Crystal & System & Theory & Remark & Overall barrier (largest rise from any state to a later one, desorption included) [eV] \\
\hline
a-SiO2 (1.4 free OH nm⁻²) & etch step (*O)3Si(OH) + HF(g) + H2O(g) → (*O)2SiF(OH) + *OH + H2O(g) (HF breaking the Si-O back bond, with H2O as the proton's relay), four-coordinate Si site, Si-O = 1.62/1.63/1.65/1.66 Å in the initial state, 1.66 Å bond dissociates, 1.45 nm² periodic cell & RPBE//r²SCAN+rVV10 & r2SCAN+rVV10 missed its lab check on barriers; one patch of a glass that a learned potential made; one site of one small amorphous model; other bonds change too; the surface is metastable, as it has a lower form & 0.96 \\
dimerized Si(100)-(2×1) with one terminal Si-H bond per dimer atom & etch step (*O)(*Si)(*SiH)SiF + HF(g) + H2O(g) → (*Si)(*SiH)SiF2···*OH + H2O(g) (HF adding across the Si-O back bond, with H2O as the proton's relay; O inserted in one of its back bonds), 1.18 nm² supercell & r²SCAN+rVV10 & this method missed its lab check on barriers; a better way to the gas may need less & 1.31 \\